Calculated properties

We ran DFT-r2SCAN on MgNi$_{3}$Si$_{2}$ in No. 194 and found that its width of hyperbolic range is 0.00 eV and its mean interband ε2 from 800 to 2500 nm is 24.
We ran r2SCAN+rVV10 on CsKSn$_{2}$Bi$_{2}$ in No. 156 and found that its nearest neighbours (Sn–Bi) is 2.99 Å, its nearest neighbours (K–Bi) is 3.59 Å and its nearest neighbours (Cs–Bi) is 3.84 Å.
When LaMg$_{3}$Pd in No. 11 is calculated with DFT-r2SCAN, the computed band gap is 0.00 eV.
When HfRh$_{5}$Zn$_{4}$ in No. 123 is calculated with DFT-r2SCAN, the states at the Fermi level per eV per atom of its element (Hf 5d) is 0.24, the states at the Fermi level per eV per atom of its element (Rh 4d) is 0.49 and the states at the Fermi level per eV per atom of its element (Zn 3d) is 0.016.
We ran DFT-r2SCAN on Zr$_{2}$CuAl$_{2}$ in No. 12 and found that its energy of formation is -0.46 eV/atom.
We ran DFT-r2SCAN on Nb$_{4}$Pd in No. 69 and found that its elastic constant (C44) is 47.2 GPa, its elastic constant (C55) is 55.4 GPa and its elastic constant (C66) is 53.6 GPa.
We ran DFT-r2SCAN on Hf6Co5Ru in Immm and found that its magnetisation is 0.30 T and its spin polarisation at Fermi level is 65 %.
We ran r2SCAN+rVV10 on the 121Sb Mössbauer spectrum of Th6PdSb2 in P-62m and found that its isomer shift against InSb (Sb) is 1.42 mm/s, its quadrupole coupling (Sb) is 0.80 mm/s, its field gradient Vzz (Sb) is -1.82 ×10²¹ V/m² and its field gradient's asymmetry (Sb) is 0.00.
When double perovskite Sr$_{2}$FeSbO$_{6}$ in No. 14 is calculated with r2SCAN+U, the volume is 12.5 Å³/atom.
When Cs2ThBr6 in Fm-3m, no. 225 is calculated with r2SCAN+rVV10, the band centre from the valence band top (filled shells, Br 4p) is -1.06 eV.
When HfTiAg2 in P4mm is calculated with DFT-r2SCAN, the states at the Fermi level per eV per atom of its element (Hf 5d) is 0.59, the states at the Fermi level per eV per atom of its element (Ti 3d) is 0.90 and the states at the Fermi level per eV per atom of its element (Ag 4d) is 0.033.
We ran DFT-r2SCAN on Ba$_{3}$Pd$_{6}$In$_{5}$ in No. 71 and found that its interband ε2 (0.5 eV) is 77, its interband ε2 (0.75 eV) is 42, its interband ε2 (1 eV) is 30, its interband ε2 (1.25 eV) is 23, its interband ε2 (1.5 eV) is 18 and its interband ε2 (2 eV) is 12.
We ran r2SCAN+rVV10 on TlTbTe2 in R-3m and found that its mean Bader charge (Tl) is 0.50 e, its mean Bader charge (Tb) is 1.76 e and its mean Bader charge (Te) is -1.13 e.
When ZnMnCr$_{2}$F$_{8}$ in No. 12 is calculated with r2SCAN+U shifted to the HSE06 gap, the onset of direct absorption at 1 per μm is 3.57 eV, the computed onset above band gap is 0.32 eV, the onset of direct absorption at 10 per μm is 8.02 eV, the direct absorption at 589 nm is 0.00 per μm and the efficiency of an ideal solar cell 0.5 μm thick by direct absorption is 1.0 %.
We ran r2SCAN+rVV10 on RbOsH$_{2}$Br$_{8}$ in No. 2 and found that its electron mass (along a) is 1.6 m_e, its electron mass (at 19° from [1−1−1]) is 27 m_e and its electron mass (at 18° from [01−1]) is 38 m_e.
When Rb$_{2}$Pu$_{3}$VO$_{12}$ in No. 1 is calculated with r2SCAN shifted to the HSE06 gap, the refractive index at 589 nm (at 38° from a) is 1.96, the refractive index at 589 nm (at 51° from b) is 2.08 and the refractive index at 589 nm (at 8° from c) is 2.16.